Calculated properties

formula, symmetry, system, theory, remark, highest-frequency Γ mode without LO–TO splitting [1/cm]
CsYBiH, P3m1, -, SG4, without LO-TO splitting, 1238
ordered Cd0.5Zn0.5S0.5Se0.5, Cm, -, DFT (r2SCAN), without LO-TO splitting, 288
NaGaAs, C2/m, under 3 GPa, hybrid DFT (HSE06), without LO-TO splitting, 281
Nb5V, C2/m, -, DFT (PBEsol), without LO-TO splitting, 206
BaAg2Sn2, I4/mmm, "+1.5% (100) biaxial strain, out-of-plane dimension fixed", hybrid DFT (HSE06), without LO-TO splitting, 147
Y2SbTe, R-3m, -, PET-MAD-S 1.6 (machine-learned potential), without LO-TO splitting, 170
Ba2ScTaO6, P4/mmm, -, SOGGA, without LO-TO splitting, 794
Sr2Ni2GaGe, P4mm, -, DFT (r2SCAN), without LO-TO splitting, 224